Computed values

We ran r2SCAN+rVV10 on hexagonal lithium borocarbide (space group P63/mmc) and found that its theoretical density is 2.18 g cm⁻³, its energy relative to the most stable decomposition products is -88 meV per atom and its crystal binding energy relative to isolated atoms is 5.66 eV per atom.
When Hf2N2S (space group P-3m1) is calculated with r2SCAN+rVV10, the theoretical density is 9.81 g cm⁻³, the energy relative to the most stable decomposition products is 15 meV per atom and the crystal binding energy relative to isolated atoms is 7.25 eV per atom.
When orthorhombic Zr2Ca3O7 (space group Cmcm) is calculated with r2SCAN, the theoretical density is 4.20 g cm⁻³, the energy relative to the most stable decomposition products is 61 meV per atom and the crystal binding energy relative to isolated atoms is 6.60 eV per atom.
We ran r2SCAN on B2 MgY and found that its theoretical density is 3.39 g cm⁻³, its energy relative to the most stable decomposition products is -25 meV per atom, its crystal binding energy relative to isolated atoms is 3.04 eV per atom and its total DOS at the Fermi energy is 1.18 per eV per atom.
In experiments on SnO2 (P42/mnm), the cohesive energy is 1381.1 kJ/mol (standard enthalpy of atomisation at 298 K). In experiments on SnO2 (cassiterite, P42/mnm), the density is 6.95 g/cm³ (single crystal). We ran r2SCAN+rVV10 on α-PbO2-type tin dioxide (space group Pbcn) and found that its theoretical density is 7.09 g cm⁻³, its energy relative to the most stable decomposition products is 13 meV per atom and its crystal binding energy relative to isolated atoms is 4.99 eV per atom.
We ran r2SCAN on hexagonal Mo4Zr9O3 (space group P63/mmc) and found that its theoretical density is 7.55 g cm⁻³, its energy relative to the most stable decomposition products is -3 meV per atom, its crystal binding energy relative to isolated atoms is 6.32 eV per atom and its total DOS at the Fermi energy is 0.62 per eV per atom.
When triclinic Rh7LaBa8F40 (space group P-1) is calculated with r2SCAN, the theoretical density is 5.10 g cm⁻³, the energy relative to the most stable decomposition products is 101 meV per atom and the crystal binding energy relative to isolated atoms is 4.66 eV per atom.
We ran PBEsol on ZrNbSn (space group I4/mmm) and found that its theoretical density is 8.12 g cm⁻³, its energy relative to the most stable decomposition products is 11 meV per atom and its total DOS at the Fermi energy is 0.53 per eV per atom.
When rhombohedral Bi6TeO12 (space group R-3) is calculated with r2SCAN, the theoretical density is 8.79 g cm⁻³, the energy relative to the most stable decomposition products is 12 meV per atom and the crystal binding energy relative to isolated atoms is 3.91 eV per atom.
When tetragonal Ag6SrSi2 (space group P4/mmm) is calculated with r2SCAN, the theoretical density is 7.69 g cm⁻³, the energy relative to the most stable decomposition products is 26 meV per atom, the crystal binding energy relative to isolated atoms is 3.30 eV per atom and the total DOS at the Fermi energy is 0.27 per eV per atom.
We ran r2SCAN on trigonal Ca2H3Br (space group P-3m1) and found that its theoretical density is 3.01 g cm⁻³, its energy relative to the most stable decomposition products is 14 meV per atom and its crystal binding energy relative to isolated atoms is 3.17 eV per atom.
When cubic PdSc2 (space group Fd-3m) is calculated with r2SCAN+rVV10, the theoretical density is 5.47 g cm⁻³, the energy relative to the most stable decomposition products is -51 meV per atom, the crystal binding energy relative to isolated atoms is 4.95 eV per atom and the total DOS at the Fermi energy is 0.72 per eV per atom.
We ran r2SCAN on tetragonal Sc5CuSe4 (space group I4/m) and found that its theoretical density is 4.98 g cm⁻³, its energy relative to the most stable decomposition products is 28 meV per atom, its crystal binding energy relative to isolated atoms is 4.90 eV per atom and its total DOS at the Fermi energy is 0.30 per eV per atom.
Measurements on Mg2SiO4 (forsterite, Pnma) find a density of 3.2 g/cm³ (specific gravity). When orthorhombic magnesium orthosilicate (space group Cmc21) is calculated with r2SCAN, the theoretical density is 3.85 g cm⁻³, the energy relative to the most stable decomposition products is 208 meV per atom and the crystal binding energy relative to isolated atoms is 5.65 eV per atom.
When monoclinic Ta3GdO9 (space group C2/c) is calculated with r2SCAN+rVV10, the theoretical density is 5.35 g cm⁻³, the energy relative to the most stable decomposition products is 302 meV per atom and the crystal binding energy relative to isolated atoms is 7.26 eV per atom.
When TmAcO3 (space group Pnma) is calculated with r2SCAN, the theoretical density is 9.55 g cm⁻³ and the energy relative to the most stable decomposition products is -33 meV per atom.
We ran r2SCAN on trigonal Ta32ZnSr7O88 (space group P312) and found that its theoretical density is 7.84 g cm⁻³, its energy relative to the most stable decomposition products is 8 meV per atom and its crystal binding energy relative to isolated atoms is 7.23 eV per atom.
In experiments on As (R-3m), the density is 5.73 g/cm³ (grey, 293 K). When gray arsenic (space group R-3m) is calculated with r2SCAN+D4, the theoretical density is 5.64 g cm⁻³, the energy relative to the most stable decomposition products is 0 meV per atom and the total DOS at the Fermi energy is 0.10 per eV per atom.
When monoclinic PdSbO4 (space group P21/c) is calculated with r2SCAN, the theoretical density is 6.94 g cm⁻³, the energy relative to the most stable decomposition products is -4 meV per atom and the crystal binding energy relative to isolated atoms is 4.05 eV per atom.
Experiment gives USi2 (I41/amd) a density of 8.98 g/cm³ (α (θ), tetragonal). We ran r2SCAN on USi2 (space group I41/amd) and found that its theoretical density is 8.71 g cm⁻³, its energy relative to the most stable decomposition products is 11 meV per atom, its crystal binding energy relative to isolated atoms is 5.35 eV per atom and its total DOS at the Fermi energy is 0.68 per eV per atom.
We ran r2SCAN+rVV10 on Rh2VTe2 (space group Pbam) and found that its theoretical density is 8.48 g cm⁻³, its energy relative to the most stable decomposition products is 128 meV per atom, its crystal binding energy relative to isolated atoms is 4.69 eV per atom and its total DOS at the Fermi energy is 0.68 per eV per atom.
When orthorhombic GaY (space group Cmcm) is calculated with r2SCAN, the theoretical density is 5.51 g cm⁻³, the crystal binding energy relative to isolated atoms is 4.24 eV per atom and the total DOS at the Fermi energy is 0.533 per eV per atom.
We ran r2SCAN+rVV10 on cubic magnesium tantalate (space group Pm-3) and found that its theoretical density is 7.41 g cm⁻³, its energy relative to the most stable decomposition products is 146 meV per atom and its crystal binding energy relative to isolated atoms is 6.99 eV per atom.
When Ga2Al3O8 (space group C2/m) is calculated with r2SCAN, the theoretical density is 4.57 g cm⁻³, the energy relative to the most stable decomposition products is 94 meV per atom, the crystal binding energy relative to isolated atoms is 5.63 eV per atom and the total DOS at the Fermi energy is 0.25 per eV per atom.